{"formula": "ThAu₂In", "sg": "Fm3̄m, cubic", "case": "(110) facet, 5.0-Å-thick slab", "xc": "r2SCAN+SOC", "remark": "doubtful", "mean density of states in a window of roughly ±0.2 eV centred on EF [states/eV per atom]": 0.649}
{"formula": "In₂S₂Se", "sg": "C2/c, monoclinic", "xc": "DFT-PBEsol", "mean density of states in a window of roughly ±0.2 eV centred on EF [states/eV per atom]": 0.090, "arithmetic mean of the Voigt and Reuss shear moduli [GPa]": 22.35, "isotropic Young's modulus in the Voigt–Reuss–Hill (VRH) scheme [GPa]": 60.92, "ν (Hill average)": 0.363, "isotropic aggregate VP [km s⁻¹]": 4.399, "speed of sound (shear waves, polycrystal) [km s⁻¹]": 2.042}
{"formula": "CoAu₅", "sg": "P4/mmm, tetragonal", "case": "(110) facet, 8.1-Å-thick slab", "xc": "HSE12s", "remark": "doubtful: the cells may be in different spin or electronic states, so their differences needn't come from the stated change", "mean density of states in a window of roughly ±0.2 eV centred on EF [states/eV per atom]": 0.247, "spin polarisation near the Fermi level [%]": -0.10, "maximum spin magnetic moment on a single atom [μ_B]": 2.705}
{"formula": "TiRu₄Ge₃", "sg": "I4/mmm, tetragonal", "case": "(100) facet, 4.2-Å-thick slab", "xc": "DFT-HSE06", "mean density of states in a window of roughly ±0.2 eV centred on EF [states/eV per atom]": 0.372}
{"formula": "Mg₃RhCu₂In₃", "sg": "P6̄2m, hexagonal", "case": "(101̄0) facet, 6.6-Å-thick slab", "xc": "HISS", "mean density of states in a window of roughly ±0.2 eV centred on EF [states/eV per atom]": 0.332}
{"formula": "Cu₂FeAlO₄", "sg": "P3̄m1, trigonal", "case": "(101̄0) facet, 4.9-Å-thick slab", "xc": "DFT-PBEsol", "remark": "doubtful: the run may have ended in a false, metastable or unconverged electronic or spin state", "mean density of states in a window of roughly ±0.2 eV centred on EF [states/eV per atom]": 0.227, "spin polarisation near the Fermi level [%]": -98.51, "maximum spin magnetic moment on a single atom [μ_B]": 2.487}
{"formula": "CoNbGe2", "sg": "P4/nmm", "case": "(100) surface, 12.9 Å film", "xc": "DFT-PBEsol", "mean density of states in a window of roughly ±0.2 eV centred on EF [states/eV per atom]": 0.631}
{"formula": "La3Ti2N6", "sg": "I4/mmm", "case": "(101) surface, 7.7 Å film", "xc": "r2SCAN+SOC", "mean density of states in a window of roughly ±0.2 eV centred on EF [states/eV per atom]": 0.261}
{"formula": "NbPd₂", "sg": "Immm, orthorhombic", "case": "(010) facet, 9.8-Å-thick slab", "xc": "DFT-PBEsol", "mean density of states in a window of roughly ±0.2 eV centred on EF [states/eV per atom]": 0.882}
{"formula": "Pd4Cu3In2", "sg": "C2/m", "case": "(100) surface, 8.0 Å film", "xc": "DFT-r2SCAN", "mean density of states in a window of roughly ±0.2 eV centred on EF [states/eV per atom]": 0.431}
{"formula": "westerveldite (FeAs)", "xc": "PBEsol+SOC", "remark": "not the ground state", "mean density of states in a window of roughly ±0.2 eV centred on EF [states/eV per atom]": 0.756, "maximum spin magnetic moment on a single atom [μ_B]": 0.507, "maximum absolute m_orb over all atomic sites [μ_B]": 0.012, "experiment": "ordered moment 0.5 μB (MnP type, for Fe, double helix magnetic order)"}
{"formula": "TiNb₂B₂", "sg": "P4/mbm, tetragonal", "case": "(101) facet, 11.5-Å-thick slab", "xc": "DFT-r2SCAN", "mean density of states in a window of roughly ±0.2 eV centred on EF [states/eV per atom]": 0.670}
{"formula": "alpha-FeSi₂", "case": "(110) facet, 5.7-Å-thick slab", "xc": "HISS", "mean density of states in a window of roughly ±0.2 eV centred on EF [states/eV per atom]": 0.450}
{"formula": "ZrNbSb", "sg": "Pnma, orthorhombic", "case": "(100) facet, 7.3-Å-thick slab", "xc": "r2SCAN+SOC", "mean density of states in a window of roughly ±0.2 eV centred on EF [states/eV per atom]": 0.760}
{"formula": "ZrMnPt₂", "case": "slab cut parallel to the (100) plane, ca. 8 Å thick, outermost manganese exchanged for cobalt", "xc": "DFT-PBEsol", "mean density of states in a window of roughly ±0.2 eV centred on EF [states/eV per atom]": 0.718, "spin polarisation near the Fermi level [%]": 0.79, "maximum spin magnetic moment on a single atom [μ_B]": 3.554}
{"formula": "Ca3Zn2Ge4", "sg": "C2/m", "xc": "optB88-vdW", "mean density of states in a window of roughly ±0.2 eV centred on EF [states/eV per atom]": 0.205}
{"formula": "ordered TiIn₀.₈Al₀.₂", "sg": "P4/mmm, tetragonal", "case": "(101) facet, 11.6-Å-thick slab", "xc": "DFT (LDA)", "mean density of states in a window of roughly ±0.2 eV centred on EF [states/eV per atom]": 0.961}
{"formula": "HfVGa", "sg": "P4/nmm, tetragonal", "case": "(100) facet, 5.5-Å-thick slab", "xc": "DFT-r2SCAN", "mean density of states in a window of roughly ±0.2 eV centred on EF [states/eV per atom]": 1.127}
{"formula": "Rb₂RuCl₅Br", "sg": "I4mm, tetragonal", "case": "(100) facet, 3.5-Å-thick slab", "xc": "WC", "mean density of states in a window of roughly ±0.2 eV centred on EF [states/eV per atom]": 0.825, "spin polarisation near the Fermi level [%]": -100, "maximum spin magnetic moment on a single atom [μ_B]": 1.424}
{"formula": "ordered YTe₀.₅S₀.₅", "sg": "P6₃/mmc, hexagonal", "xc": "DFT-r2SCAN", "mean density of states in a window of roughly ±0.2 eV centred on EF [states/eV per atom]": 0.268}
{"formula": "CoPt2Ni", "sg": "Pmm2", "xc": "DFT (LDA)", "mean density of states in a window of roughly ±0.2 eV centred on EF [states/eV per atom]": 1.215, "⟨vF⟩ [10⁵ m/s]": 2.814, "spin polarisation near the Fermi level [%]": -55.74, "maximum spin magnetic moment on a single atom [μ_B]": 1.859}
{"formula": "AuIn₄Sb", "sg": "R3̄m, rhombohedral", "case": "(112̄0) facet, 9.2-Å-thick slab", "xc": "OFR2", "remark": "doubtful", "mean density of states in a window of roughly ±0.2 eV centred on EF [states/eV per atom]": 0.369}
{"formula": "Mg2Pd3Zn", "sg": "P4/mmm", "case": "(110) surface, 4.2 Å film", "xc": "DFT-PBEsol", "mean density of states in a window of roughly ±0.2 eV centred on EF [states/eV per atom]": 0.371}
{"formula": "YRhGe", "sg": "Pnma, orthorhombic", "case": "(110) facet, 7.2-Å-thick slab", "xc": "HISS", "mean density of states in a window of roughly ±0.2 eV centred on EF [states/eV per atom]": 0.365}